gaseous AlF3(OMe2)⁻ (doublet, in loosely held pieces, anion of: (dimethyl ether)trifluoroaluminium) was studied in ωB97X-D3(BJ) (remark: the ion is at best metastable), where its shortest Al-F distance equals 1.710 Å and its Al-O distance equals 4.518 Å. gaseous AlF3(thf)⁺ (doublet, in loosely held pieces, cation of: trifluoro(tetrahydrofuran)aluminium) was studied in ωB97X-D3(BJ), where its shortest Al-F distance equals 1.620 Å and its Al-O distance equals 3.917 Å. Within ωB97X-D3(BJ), gaseous AlF3(thf)⁻ (doublet, rearranged, anion of: trifluoro(tetrahydrofuran)aluminium) is found to have a shortest Al-F distance of 1.703 Å and a Al-O distance of 1.752 Å. gaseous AlF3(SMe2)⁺ (doublet, in loosely held pieces, cation of: (dimethyl sulfide)trifluoroaluminium) was studied in ωB97X-D3(BJ), where its shortest Al-F distance equals 1.624 Å and its Al-S distance equals 4.382 Å.